Crystal; System; Theory; Remark; Result
the aqueous cleavage of the Si-Si bond of SiHF-Si on an edge of a ten-atom cage cut from silicon and capped with H, as on a (100) face (a cluster model of silicon) by water (helped by H3PO4); 3 further explicit waters, etchant at 1 mol/L, associative path; LC-ωPBE-D3(BJ)/SMD//B3LYP-D4; this method missed its lab check; "Gibbs energy change ΔG for forming the prereaction complex from the separated reactants at 25 °C 19.7 kJ mol⁻¹; relative Gibbs energy of TS1 (Si-O bond forming and H transfer, 25 °C, separated reactants taken as zero) 78.8 kJ mol⁻¹; G(first intermediate, adduct) − G(separated reactants) at 25 °C 64.4 kJ mol⁻¹; relative Gibbs energy of TS2 (Si-Si cleavage, 25 °C, separated reactants = 0) 97.3 kJ mol⁻¹; second-intermediate free energy referenced to the free reactants (bond broken, entering group bonded to the centre, 25 °C) 92.4 kJ mol⁻¹; G_rel of the 3rd TS (3 H transfers, T = 25 °C, separated reactants as reference) 102.3 kJ mol⁻¹"
aqueous AlCl₂(H₂O)-NH₂ + HF reaction (Al–N cleavage, AlN cluster model); 3 extra explicit H2O, [etchant] = 1 M, incoming ligand coordinates to the metal first; r2SCAN-D4/SMD//B3LYP-D4; "this method missed its lab check; includes the metal's uptake of water; the metal may hold too few waters"; "Gibbs energy change ΔG for forming the prereaction complex from the separated reactants at 25 °C -21.9 kJ mol⁻¹; Gibbs energy of activation Δ‡G for TS1 measured from the isolated reactants (formation of the Al-F bond, 25 °C) 30.9 kJ mol⁻¹; free energy at 25 °C of the intermediate with the bond unbroken and a new non-aqua ligand on the metal centre, relative to the isolated reactants -45.0 kJ mol⁻¹; relative Gibbs energy of TS2 (Al-N cleavage and H transfer, 25 °C, separated reactants = 0) 12.6 kJ mol⁻¹; ΔG(separated reactants → product complex) at 25 °C -47.9 kJ mol⁻¹"
wet-etch step in which water cleaves the Ti-O bond of Ti(OSiH₃)₂(OH)-OSiH₃ (cluster model of Ti silicate); model with 3 extra explicit waters, bond hydrolysis in pure water; PBE0-D3(BJ)/SMD//B3LYP-D4; "this method missed its lab check; includes the metal's uptake of water; the metal may hold too few waters; forms with a further bridge, which can be much lower, were left out"; "Gibbs energy change ΔG for forming the prereaction complex from the separated reactants at 25 °C 22.5 kJ mol⁻¹; ΔG(separated reactants → TS) at 25 °C for Ti–O rupture 51.2 kJ mol⁻¹; ΔG(separated reactants → product complex) at 25 °C 40.5 kJ mol⁻¹"
the aqueous cleavage of the Si-O bond of Si(OH)2F-OSiH3 (a cluster model of SiO2) by water; 1 further explicit water, in pure water, associative path; DLPNO-CCSD(T)/CBS//B3LYP-D4 plus ωB97M-V/SMD solvation; this method missed its lab check; "Gibbs energy change ΔG for forming the prereaction complex from the separated reactants at 25 °C 10.0 kJ mol⁻¹; Gibbs energy of activation Δ‡G for TS1 measured from the isolated reactants (formation of the Si-O bond, 25 °C) 44.9 kJ mol⁻¹; G(first intermediate, adduct) − G(separated reactants) at 25 °C 43.9 kJ mol⁻¹; Gibbs free energy of TS2 (2 H transfers) relative to the separated reactants at 25 °C 91.4 kJ mol⁻¹; ΔG(separated reactants → product complex) at 25 °C 28.6 kJ mol⁻¹"
HF-mediated Si–O bond scission in aqueous Si(OH)₃-OTi(OH)₃ (a molecular model of titanium silicate); plus 3 explicit H2O, etchant conc. 1 M, proceeding associatively; ωB97M-V/SMD//B3LYP-D4; "this method missed its lab check; includes the metal's uptake of water; the metal may hold too few waters; forms with a further bridge, which can be much lower, were left out"; "Gibbs energy change ΔG for forming the prereaction complex from the separated reactants at 25 °C -10.0 kJ mol⁻¹; Gibbs energy of activation Δ‡G for TS1 measured from the isolated reactants (formation of the Si-F bond, 25 °C) 27.9 kJ mol⁻¹; relative Gibbs energy of the intermediate adduct (25 °C, separated reactants taken as zero) -2.1 kJ mol⁻¹; relative free energy of TS2 at 25 °C (Si-O cleavage, separated reactants taken as zero) 23.0 kJ mol⁻¹"
the aqueous cleavage of the Ge-Si bond of Ge(SiH3)(OH)2-SiH3 (a cluster model of SiGe) by water; no further explicit waters, etchant at 1 mol/L, direct path with no adduct; r2SCAN-D4/SMD//B3LYP-D4; this method missed its lab check; "Gibbs energy change ΔG for forming the prereaction complex from the separated reactants at 25 °C 9.5 kJ mol⁻¹; free-energy barrier from the separated reactants for Ge–O bond formation and Ge–Si bond cleavage with hydrogen transfer at 25 °C 173.6 kJ mol⁻¹; ΔG(separated reactants → product complex) at 25 °C -13.7 kJ mol⁻¹"
MoO₂(OH)–OMoO₂OH + H₃O⁺(aq) (Mo–O acid hydrolysis, MoO₃ cluster model); 6 extra explicit H2O, [etchant] = 1 M, hydrolysis pathway; r2SCAN-D4/SMD//B3LYP-D4; "this method missed its lab check; includes the metal's uptake of water; the metal may hold too few waters; forms with a further bridge, which can be much lower, were left out"; "Gibbs energy change ΔG for forming the prereaction complex from the separated reactants at 25 °C -7.0 kJ mol⁻¹; ΔG(separated reactants → TS) at 25 °C for Mo–O rupture 27.5 kJ mol⁻¹; ΔG(separated reactants → product complex) at 25 °C 19.1 kJ mol⁻¹"
Ge-Ge bond oxidation by aqueous H₂O₂ in wet etching of germanium (modeled as a Ge(GeH₃)(OH)F-GeH₃ cluster); 3 extra explicit H2O, [etchant] = 1 M, multistep oxidation pathway; PBE0-D3(BJ)/SMD//B3LYP-D4; this method missed its lab check; "Gibbs energy change ΔG for forming the prereaction complex from the separated reactants at 25 °C 14.5 kJ mol⁻¹; Gibbs activation energy ΔG‡ of TS1 measured from the separate reactants (2 H transfers with formation of the Ge-O bond, 25 °C) 61.2 kJ mol⁻¹; relative Gibbs energy of the intermediate adduct (25 °C, separated reactants taken as zero) 62.2 kJ mol⁻¹; ΔG‡ of TS2 measured from the separated reactants at 25 °C (Ge–O formation with Ge–Ge and O–O scission) 104.6 kJ mol⁻¹; ΔG(separated reactants → product complex) at 25 °C -348.3 kJ mol⁻¹"